First-principles data

Compound	Case	Method	Remark	Arsenic-75 quadrupolar coupling constant C_Q [MHz]	EFG asymmetry parameter η	Integrated spin magnetization in the atom's Voronoi volume [electrons]	Integrated s spin density inside the atomic PAW sphere [electrons]	Site-projected net spin of p character (PAW sphere) [electrons]	d-projected spin magnetization within the atom's PAW sphere [electrons]
zinc-blende GaAs	N atom occupying an As lattice site paired with a Si atom occupying a Ga lattice site, charge 0, spin 1/2, about Cs symmetry, nucleus: As with 1 Si at 2.45 Å and 3 Ga at 2.48 to 2.51 Å, 2.45 Å from the atom with the most spin, mean of 2 alike	DFT-HSE06	this charge is never the stable one; probably depends on the cell's size	65.0	0.13	0.028	0.005	0.005	0.002